Calculated properties

Task: estimate the DFT-r2SCAN result for As1 B3 N2 (I-4m2) (+2.25% uniaxial strain along [110], other dimensions held).
Answer: average nearest-neighbor distance ⟨dNN⟩ 1.720 Å, minimum first-shell distance around N 1.670 Å and distance from nitrogen to the furthest atom in its first coordination sphere 1.675 Å

Q: What does DFT-HSE06 give for Ag1 In2 Na1 S4 (I-4)?
A: The average nearest-neighbor distance ⟨dNN⟩ is 2.518 Å, the a is 6.100 Å, the cell length c is 11.10 Å and the mean In-site bond distance (CN = 4) is 2.472 Å.

Q: What does DFT-r2SCAN give for Cd1 In2 Ni9 (P-3m1) (on the lattice of Pt9CdIn2)?
A: The average nearest-neighbor distance ⟨dNN⟩ is 2.750 Å and the mean Ni-site bond distance (CN = 12) is 2.837 Å.

Task: estimate the DFT-r2SCAN result for TaRuNiCu (Pmmm) (on the lattice of TaRuPtCu).
Answer: average nearest-neighbor distance ⟨dNN⟩ 2.634 Å and mean Ni-site bond distance (CN = 12) 2.737 Å

Q: What does DFT-r2SCAN give for Al1 Nb1 Ti1 (P63/mmc) (+3.6% shear strain between [11-20] and [1-100])?
A: The average nearest-neighbor distance ⟨dNN⟩ is 2.668 Å, the minimum first-shell distance around Al is 2.641 Å and the distance from aluminum to the furthest atom in its first coordination sphere is 3.031 Å.

Q: What does DFT-r2SCAN give for ordered SnS0.375Se0.5Te0.125 (R3m) (on the lattice of Ge8S3Se4Te)?
A: The average nearest-neighbor distance ⟨dNN⟩ is 2.841 Å and the average Sn-site bond length (first coordination sphere) is 2.853 Å.

Task: estimate the DFT-r2SCAN result for ordered Ca0.2Sr0.8 (R-3m) (on the lattice of BaSr4).
Answer: average nearest-neighbor distance ⟨dNN⟩ 4.156 Å and mean Ca-site bond distance (CN = 8) 4.178 Å

Task: estimate the DFT-r2SCAN result for F6 Ga1 V1 (R-3) (on the lattice of NiGaF6).
Answer: average nearest-neighbor distance ⟨dNN⟩ 1.888 Å and mean V-site bond distance (CN = 6) 1.931 Å

Task: estimate the DFT-PBEsol result for Ni2 P2 Sm1 (Fmmm) (+3% biaxial strain in the (001) plane, other dimensions held).
Answer: average nearest-neighbor distance ⟨dNN⟩ 2.449 Å, minimum first-shell distance around Ni 2.295 Å and distance from nickel to the furthest atom in its first coordination sphere 2.295 Å

Q: What does DFT-r2SCAN give for Al1 Pt2 Ta1 (Pmm2) (on the lattice of MgTaPt2)?
A: The average nearest-neighbor distance ⟨dNN⟩ is 2.704 Å and the mean Al-site bond distance (CN = 12) is 2.846 Å.

Q: What does DFT-r2SCAN give for zirconium oxide (ZrO2) (Pbca) (on the lattice of SnO2)?
A: The average nearest-neighbor distance ⟨dNN⟩ is 2.021 Å and the mean Zr-site bond distance (CN = 6) is 2.072 Å.

Task: estimate the DFT-r2SCAN result for germanium ditelluride (GeTe2) (Pbcn) (+2.25% shear strain between [100] and [001]).
Answer: average nearest-neighbor distance ⟨dNN⟩ 2.848 Å, minimum first-shell distance around Ge 2.908 Å and distance from germanium to the furthest atom in its first coordination sphere 3.188 Å

Q: What does DFT-r2SCAN give for cupric molybdate-III (P-1) (-4.5% biaxial strain in the (010) plane, other dimensions held) (remark: not the ground state)?
A: The average nearest-neighbor distance ⟨dNN⟩ is 1.805 Å and the minimum first-shell distance around Mo is 1.746 Å.

Q: What does DFT-r2SCAN give for Cu1 Hf1 Mo1 Zr1 (F-43m) (on the lattice of HfZrMoIr)?
A: The average nearest-neighbor distance ⟨dNN⟩ is 2.842 Å and the mean Cu-site bond distance (CN = 8) is 2.842 Å.

Task: estimate the DFT-HSE06 result for Ga4AlP4Sb (Imm2) (-3% biaxial strain in the (001) plane, other dimensions held).
Answer: average nearest-neighbor distance ⟨dNN⟩ 2.347 Å, minimum first-shell distance around P 2.319 Å and distance from phosphorus to the furthest atom in its first coordination sphere 2.346 Å

Q: What does DFT-PBEsol give for ordered CuTe0.5S0.5 (Cmc21) (on the lattice of Ag2TeS)?
A: The average nearest-neighbor distance ⟨dNN⟩ is 2.352 Å and the average Cu-site bond length (first coordination sphere) is 2.696 Å.

Q: What does DFT-r2SCAN give for Ge2 La2 O1 Y2 (I4/mmm) (on the lattice of La2Y2Sn2O)?
A: The average nearest-neighbor distance ⟨dNN⟩ is 2.777 Å and the mean Ge-site bond distance (CN = 9) is 3.320 Å.

Q: What does DFT-r2SCAN give for Ba1 Cu2 S2 (I41/amd) (-3% biaxial strain in the (001) plane, other dimensions held)?
A: The average nearest-neighbor distance ⟨dNN⟩ is 2.327 Å, the minimum first-shell distance around Cu is 2.133 Å and the distance from copper to the furthest atom in its first coordination sphere is 2.133 Å.

Q: What does DFT-r2SCAN give for ordered PbGe0.6Si0.4 (R3m) (on the lattice of Sn5Ge3Si2)?
A: The average nearest-neighbor distance ⟨dNN⟩ is 2.677 Å and the mean Pb-site bond distance (CN = 4) is 2.906 Å.

Q: What does DFT-r2SCAN give for HgHf2Ti (P4/mmm) (on the lattice of MgHf2Ti)?
A: The average nearest-neighbor distance ⟨dNN⟩ is 3.012 Å and the mean Hg-site bond distance (CN = 12) is 3.173 Å.

Q: What does DFT-HSE06 give for Al4 As4 Ga2 N1 P1 (Cm) (+3% shear strain between [001] and [010])?
A: The average nearest-neighbor distance ⟨dNN⟩ is 2.206 Å, the minimum first-shell distance around Al is 1.922 Å and the distance from aluminum to the furthest atom in its first coordination sphere is 2.428 Å.

Q: What does DFT-r2SCAN give for rhombohedral Al4C3 (R-3m) (+3% uniaxial strain along [11-20], other dimensions held)?
A: The average nearest-neighbor distance ⟨dNN⟩ is 1.969 Å, the minimum first-shell distance around Al is 1.919 Å and the distance from aluminum to the furthest atom in its first coordination sphere is 2.212 Å.

Task: estimate the DFT-r2SCAN result for ordered Ge0.5Sn0.5VC (P3m1) (on the lattice of GeSi2C2Sn).
Answer: average nearest-neighbor distance ⟨dNN⟩ 2.062 Å and average V-site bond length (first coordination sphere) 2.007 Å

Q: What does r2SCAN+D3(BJ) give for Pt3 Se4 Te2 (P3m1) (+1.6% uniaxial strain along [11-20], other dimensions held)?
A: The average nearest-neighbor distance ⟨dNN⟩ is 2.574 Å, the minimum first-shell distance around Se is 2.540 Å and the distance from selenium to the furthest atom in its first coordination sphere is 2.583 Å.

Q: What does DFT-PBEsol give for Lu5C (R-3m) (on the lattice of Sc5C)?
A: The average nearest-neighbor distance ⟨dNN⟩ is 2.746 Å and the average Lu-site bond length (first coordination sphere) is 3.124 Å.

Q: What does DFT-r2SCAN give for ordered Ga2CS0.5Se0.5 (I-4) (on the lattice of Al4C2SSe)?
A: The average nearest-neighbor distance ⟨dNN⟩ is 2.079 Å and the mean Ga-site bond distance (CN = 2) is 1.963 Å.

Task: estimate the DFT-r2SCAN result for Al5 Cu3 (Fmm2) (on the lattice of Ag3Al5).
Answer: average nearest-neighbor distance ⟨dNN⟩ 2.715 Å and mean Cu-site bond distance (CN = 12) 2.833 Å

Q: What does DFT-r2SCAN give for rhombohedral germanium(II) telluride (+5.4% shear strain between [11-20] and [1-100])?
A: The average nearest-neighbor distance ⟨dNN⟩ is 2.779 Å, the minimum first-shell distance around Te is 2.779 Å and the distance from tellurium to the furthest atom in its first coordination sphere is 3.361 Å.

Task: estimate the DFT-PBEsol result for ordered Ga0.5Al0.5P (P3m1) (on the lattice of GaAlAs2).
Answer: average nearest-neighbor distance ⟨dNN⟩ 2.452 Å and mean P-site bond distance (CN = 4) 2.456 Å

Q: What does DFT-r2SCAN give for Ag1 Ga1 O8 Te2 (C2/m) (on the lattice of AgInTe2O8)?
A: The average nearest-neighbor distance ⟨dNN⟩ is 1.875 Å and the mean Ga-site bond distance (CN = 6) is 2.007 Å.

Q: What does DFT-r2SCAN give for Al2 Ga1 P2 Sb1 (I-4m2) (+3% biaxial strain in the (001) plane, other dimensions held)?
A: The average nearest-neighbor distance ⟨dNN⟩ is 2.487 Å, the minimum first-shell distance around P is 2.452 Å and the distance from phosphorus to the furthest atom in its first coordination sphere is 2.462 Å.

Task: estimate the DFT-r2SCAN result for Ba3 Ga1 O1 (Pm-3m) (on the lattice of Ca3GaO).
Answer: average nearest-neighbor distance ⟨dNN⟩ 2.585 Å and mean Ba-site bond distance (CN = 2) 2.387 Å